Computed values

Ba2SrFe3O9 [P-3m1], +2.25% [11-20]/[1-100] shear strain / r²SCAN (remark: doubtful: the cells may differ in a second way, such as a distortion that only some of them made, so their differences needn't come from the stated change) / distance from iron to the closest atom in its first coordination shell: 1.861 Å / distance from iron to the furthest atom in its first coordination sphere: 2.089 Å